First-principles data

Task: estimate the r2SCAN-L result for Ti3Pt3Ge2Si (No. 189) (remark: doubtful: the average over energy may be far from the value at the Fermi level itself, and can even change the other way).
Answer: N(E) within ~0.4 eV of E_F 0.662 states/eV per atom

Task: estimate the DFT-PBEsol result for In7As2Sb5 (No. 12) (remark: doubtful: it relaxed to a cell whose proportions differ from the given one's by over 8%).
Answer: N(E) within ~0.4 eV of E_F 0.522 states/eV per atom

Task: estimate the DFT-PBEsol result for Al3GaSe3S2 (No. 8) (remark: doubtful: the cell and its end members may not have kept one structure).
Answer: mixing enthalpy with respect to C2/m Al4Se3S2 and C2/m Ga4Se3S2 -14.01 meV per atom

Task: estimate the hybrid DFT (HSE06) result for Cd substituting for Au in Lu2Au2In (P4/mbm) (1 in 12).
Answer: N(E) within ~0.4 eV of E_F 0.460 states/eV per atom

Task: estimate the hybrid DFT (HSE06) result for substitutional Pd (Pd_Ti) (11-fold site) in Ti (No. 191) (1 in 36).
Answer: N(E) within ~0.4 eV of E_F 0.672 states/eV per atom

Q: What does DFT-PBEsol give for a (001) slab of Ti5Co6Zn (No. 71) (12.4 Å film)?
A: The N(E) within ~0.2 eV of E_F is 0.734 states/eV per atom and the maximum local spin moment is 0.000 μB.

Q: What does SOGGA give for a (11-20) slab of ZrNbAlC (No. 187) (4.8 Å film)?
A: The work function is 3.51 eV.

Task: estimate the rVV10 result for a sheet of Hf3TiS4Se4 (No. 8) (1 layer).
Answer: ionization potential 5.83 eV

Q: What does r2SCAN+SOC give for a Na-on-Mo substitution (Na_Mo) in WC-type MoC (1 in 18)?
A: The N(E) within ~0.4 eV of E_F is 0.293 states/eV per atom.

Task: estimate the DFT (r2SCAN) result for neutral H in an interstitial position (H_i) in Ba3Se2Po (No. 164) (24-atom cell).
Answer: calculated largest eigenvalue gap in the neighborhood of the Fermi level 0.284 eV and calculated energy gap between occupied and unoccupied states 0.126 eV

Q: What does MACE-MPA-0 (machine-learned potential) give for a neutral vacancy on the O sublattice (V_O) (site 4 of 4) in MgTiNb2O8 (No. 5) (24-atom cell, from the pure elements)?
A: The defect formation enthalpy ΔH_f is 4.37 eV.

Q: What does hybrid DFT (HSE06) give for the (100) surface of Mn2CoNi (I-4m2) (3.5 Å film) (remark: doubtful: it includes the strain energy of another functional's geometry)?
A: The γ_surf is 0.53 J/m^2.

Q: What does DFT-PBEsol give for a (100) slab of TaIrO4 (No. 12) (17.8 Å film)?
A: The electron affinity χ is 5.65 eV.

Task: estimate the Stillinger-Weber (force field) result for the (010) surface of Hg3S2Te (Cc) (6.5 Å film).
Answer: γ_surf 0.54 J/m^2

Q: What does r2SCAN+SOC give for RbKMg2H6 (No. 123)?
A: The calculated largest eigenvalue gap in the neighborhood of the Fermi level is 3.035 eV and the calculated energy gap between occupied and unoccupied states is 3.035 eV.

Task: estimate the BLYP result for CrMo2CN2 (No. 187) (remark: doubtful: it includes the strain energy of another functional's geometry).
Answer: ΔE_f -0.40 eV per atom

Q: What does DFT (r2SCAN) give for an Al-on-Ga substitution (Al_Ga) in Sc2ZnGa (No. 123) (1 in 8)?
A: The substitution energy E_sub is 0.39 eV.

Q: What does PBEsol+DMFT give for Mn4AlSnC2 (No. 187) (remark: not the ground state)?
A: The maximum PM-phase persistent d-shell moment is 1.809 μB and the max. instantaneous d moment is 2.556 μB.

Task: estimate the hybrid DFT (HSE06) result for a neutral N vacancy (next to 6 La) in La3Ni2N3P2 (I4/mmm) (50-atom cell).
Answer: total magnetization of the cell 1.035 μB and maximum local spin moment 0.034 μB

Q: What does GAM give for MnNiSe3S (Cm)?
A: The total magnetic moment per atom is 0.47 μB per atom.

Q: What does PET-OMat-S (machine-learned potential) give for a Pd-on-Pt substitution (Pd_Pt) (site 1 of 4) in CoPt7Ni6 (No. 12) (1 in 21)?
A: The substitution energy E_sub is 0.20 eV.

Task: estimate the PET-OMat-S (machine-learned potential) result for a neutral vacancy on the Co sublattice (V_Co) in YCo2Si2 (No. 139) (25-atom cell, from the pure elements).
Answer: defect formation enthalpy ΔH_f 1.83 eV

Task: estimate the AM05 result for a neutral In vacancy (site 2 of 2) in Au15AgIn4 (P4/mmm) (40-atom cell, from the pure elements) (remark: doubtful: it includes the strain energy of another functional's geometry).
Answer: defect formation enthalpy ΔH_f 1.63 eV

Task: estimate the N12 result for the (010) surface of Mg3Au2Zn4 (C2/m) (6.4 Å film).
Answer: N(E) within ~0.2 eV of E_F 0.397 states/eV per atom

Task: estimate the PBEsol+DMFT result for V2Al3 (No. 12).
Answer: calculated energy gap 0.00 eV

Task: estimate the DFT-PBEsol result for SrBiO3 (No. 148).
Answer: a-axis length 6.096 angstrom, cell parameter along the c axis 14.58 angstrom, mass per unit volume 7.316 g/cm³, avg. NN distance r_NN 2.217 angstrom and average distance between Sr and its 6 nearest neighbours 2.631 angstrom

Q: What does DFT (r2SCAN) give for HfTi5AlC3 (No. 160)?
A: The N(E) within ~0.4 eV of E_F is 0.466 states/eV per atom.

Task: estimate the DFT-PBEsol result for Pb substituting for Ag in Ag2CdSnS3Se (Cm) (1 in 8).
Answer: calculated largest eigenvalue gap in the neighborhood of the Fermi level 0.247 eV and calculated energy gap between occupied and unoccupied states 0.000 eV

Task: estimate the hybrid DFT (HSE06) result for a Ru-on-Cu substitution (Ru_Cu) (site 2 of 2) in famatinite-type Cu3AsSe4 (1 in 12).
Answer: substitution energy E_sub 1.67 eV

Task: estimate the WC result for a Ru-on-Al substitution (Ru_Al) in B2 FeAl (1 in 16) (remark: doubtful).
Answer: total magnetization of the cell 10.24 μB

Task: estimate the DFT (LDA) result for Ni substituting for Cu in KCuS (Pnma) (1 in 8).
Answer: total magnetization of the cell 1 μB and maximum local spin moment 0.694 μB

Task: estimate the DFT (r2SCAN) result for La substituting for Zr in ZrGe2O6 (C2/c) (1 in 4).
Answer: total magnetization of the cell 1 μB and maximum local spin moment 0.263 μB